First-principles data

We ran r2SCAN on Sr(BrO3)2·H2O [C2/c] and found that its electrons per atom (filled shells, H 1s) is 0.4, its band centre from the valence band top (filled shells, H 1s) is -6.28 eV, its electrons per atom (filled shells, Br 4p) is 2.4, its band centre from the valence band top (filled shells, Br 4p) is -5.81 eV, its electrons per atom (filled shells, O 2p) is 4.8 and its band centre from the valence band top (filled shells, O 2p) is -2.15 eV.
We ran r2SCAN on CsLiBaP2O7 [P21/c] and found that its electrons per atom (filled shells, Cs 5p) is 6.0, its band centre from the valence band top (filled shells, Cs 5p) is -6.18 eV, its electrons per atom (filled shells, Ba 5p) is 5.9, its band centre from the valence band top (filled shells, Ba 5p) is -10.10 eV, its electrons per atom (filled shells, P 3p) is 1.1 and its band centre from the valence band top (filled shells, P 3p) is -4.79 eV.